{"formula": "Ni₅Co₃", "sg": "Pmm2", "case": "neutral Co-on-Ni antisite (site 5 of 5), 32-atom simulation cell", "xc": "optPBE-vdW", "density of electronic states g(E) within roughly 0.4 eV on either side of the Fermi level [states/eV per atom]": 1.236, "spin polarization around the Fermi energy [%]": -64.56, "net spin magnetization integrated over the cell [μB]": 32.61, "highest spin magnetic moment among all atomic sites [μB]": 1.661}
{"formula": "Ta₂La₂O₅Se₂", "sg": "I4/mmm", "case": "(101) face, thickness t = 4.0 Å", "xc": "DFT-r2SCAN", "surface energy σ [J/m2]": 0.8}
{"formula": "SnCdCu₂SSe₃", "sg": "Cm", "case": "I dopant on a Se site (site 2 of 2), substituted fraction x = 1/12", "xc": "DFT-HSE06", "remark": "doubtful", "calculated max. energy gap near EF [eV]": 0.463}
{"formula": "Al₂W₃Zr₃C₄", "sg": "P3m1", "case": "Ti dopant on a Zr site (site 2 of 3), substituted fraction x = 1/12", "xc": "DFT-PBEsol", "density of electronic states g(E) within roughly 0.4 eV on either side of the Fermi level [states/eV per atom]": 0.414}
{"formula": "Rh₅Ge₇", "sg": "I4mm", "case": "neutral Ge-on-Rh antisite (5-fold site), supercell size: 36 atoms, chemical potential limit: Ge-rich", "xc": "PET-OMAD-S (machine-learned potential)", "defect formation enthalpy ΔHf [eV]": 1.9}
{"formula": "MnRb₂I₆", "sg": "Fm3̄m", "xc": "WC", "elastic tensor component C11 [GPa]": 16.63, "elastic tensor component C12 [GPa]": 19.97, "elastic tensor component C44 [GPa]": 10.69, "highest spin magnetic moment among all atomic sites [μB]": 3.232}
{"formula": "PdBi₂", "sg": "Fm3̄m", "case": "neutral Pd-on-Bi antisite, 24-atom simulation cell", "xc": "DFT-HSE06", "density of electronic states g(E) within roughly 0.4 eV on either side of the Fermi level [states/eV per atom]": 0.399}
{"formula": "W₃FeB₄", "sg": "Pc", "xc": "DFT-r2SCAN", "V/N [Å^3/atom]": 10}